DFT results

Task: estimate the r2SCAN result for orthorhombic ordered In0.25Al0.75P0.5Sb0.25As0.25 (space group Amm2) (under an applied pressure of 1.5 GPa).
Answer: distance from In to its farthest first-shell neighbor 2.680 Å and relative change in volume ΔV/V_0 -2.031 %

Task: estimate the r2SCAN result for monoclinic ordered In0.5Ga0.25Al0.25P (space group Cm) (biaxial ε_∥ = -1.2%, (100) plane).
Answer: distance from In to its farthest first-shell neighbor 2.553 Å and strain component in the direction normal to (100) 0.640 %

Task: estimate the HSE06 result for Al2InGa2As5 (space group Cm) (+1.2% biaxial strain in the (010) plane).
Answer: distance from In to its farthest first-shell neighbor 2.651 Å and strain component in the direction normal to (010) -0.650 %

Task: estimate the r2SCAN result for In2AlGaAs2Sb2 (space group Pm) (-3% biaxial strain in the (001) plane).
Answer: distance from In to its farthest first-shell neighbor 2.771 Å and strain component in the direction normal to (001) 2.211 %

Q: What does r2SCAN give for monoclinic InGaAl4N3P3 (space group Cm) (+3% strain applied along the [100] axis)?
A: The distance from In to its farthest first-shell neighbor is 2.520 Å and the mean transverse normal strain is -0.775 %.

Task: estimate the r2SCAN result for monoclinic SrIn2I4 (space group C2/m) (under an applied pressure of 1 GPa).
Answer: distance from In to its farthest first-shell neighbor 4.044 Å and relative change in volume ΔV/V_0 -7.881 %

Task: estimate the r2SCAN+D3(BJ) result for monoclinic ordered Al0.5In0.5SiS3 (space group Cm) (+1.2% strain applied along the [100] axis).
Answer: distance from In to its farthest first-shell neighbor 2.970 Å and mean transverse normal strain -0.413 %

Task: estimate the r2SCAN result for InAl3P4 (space group Amm2) (at 6 GPa).
Answer: distance from In to its farthest first-shell neighbor 2.469 Å and relative change in volume ΔV/V_0 -6.036 %

Q: What does r2SCAN give for monoclinic InGa2BSb3P (space group Cm) (biaxial ε_∥ = +2%, (010) plane)?
A: The distance from In to its farthest first-shell neighbor is 2.774 Å and the strain component in the direction normal to (010) is -1.622 %.

Task: estimate the r2SCAN result for orthorhombic ordered In0.2Al0.8Sb (space group Imm2).
Answer: distance from In to its farthest first-shell neighbor 2.826 Å

Q: What does PBEsol give for super-Cmcm indium(III) antimonide (+1.2% strain applied along the [001] axis)?
A: The distance from In to its farthest first-shell neighbor is 3.555 Å and the mean transverse normal strain is -0.193 %.

Task: estimate the r2SCAN result for orthorhombic La3In2 (space group Immm) (biaxial ε_∥ = -3.6%, (010) plane).
Answer: distance from In to its farthest first-shell neighbor 3.468 Å and strain component in the direction normal to (010) 2.747 %

Task: estimate the r2SCAN result for orthorhombic In4BSb5 (space group Imm2).
Answer: distance from In to its farthest first-shell neighbor 2.848 Å

Task: estimate the HSE06 result for orthorhombic In5GaP4Sb2 (space group C222) (+0.5% strain applied along the [010] axis).
Answer: distance from In to its farthest first-shell neighbor 2.772 Å and mean transverse normal strain -0.171 %

Task: estimate the r2SCAN result for orthorhombic WInO4 (space group Cmmm) (biaxial ε_∥ = +1%, (001) plane).
Answer: distance from In to its farthest first-shell neighbor 2.176 Å and strain component in the direction normal to (001) -0.966 %

Task: estimate the r2SCAN result for monoclinic InTaSe4 (space group P2/c) (-1% strain applied along the [100] axis).
Answer: distance from In to its farthest first-shell neighbor 2.841 Å and mean transverse normal strain 0.289 %

Q: What does r2SCAN give for monoclinic ordered SrCd2Al0.5In0.5Si (space group C2) (under an applied pressure of 1.5 GPa)?
A: The distance from In to its farthest first-shell neighbor is 3.148 Å and the relative change in volume ΔV/V_0 is -2.642 %.

Q: What does HSE06 give for orthorhombic ordered In0.6Al0.4P0.8Sb0.2 (space group Imm2) (+1.6% strain applied along the [100] axis)?
A: The distance from In to its farthest first-shell neighbor is 2.758 Å and the mean transverse normal strain is -0.429 %.

Q: What does r2SCAN give for InAl3Ga2N6 (space group Cm) (-3% biaxial strain in the (001) plane)?
A: The distance from In to its farthest first-shell neighbor is 2.152 Å and the strain component in the direction normal to (001) is 1.606 %.

Q: What does r2SCAN give for brownmillerite Sr2In2O5 (space group Ima2) (biaxial ε_∥ = -2.4%, (100) plane)?
A: The distance from In to its farthest first-shell neighbor is 2.293 Å and the strain component in the direction normal to (100) is 2.598 %.

Task: estimate the r2SCAN result for orthorhombic ordered InP0.2As0.4Sb0.4 (space group Imm2).
Answer: distance from In to its farthest first-shell neighbor 2.828 Å

Task: estimate the HSE06 result for orthorhombic perovskite yttrium indium oxide (biaxial ε_∥ = -1.5%, (001) plane).
Answer: distance from In to its farthest first-shell neighbor 2.193 Å and strain component in the direction normal to (001) 1.375 %

Q: What does r2SCAN give for orthorhombic Pd9AlIn2 (space group Immm)?
A: The distance from In to its farthest first-shell neighbor is 2.897 Å.

Task: estimate the r2SCAN result for orthorhombic InAl2NP2 (space group Imm2).
Answer: distance from In to its farthest first-shell neighbor 2.533 Å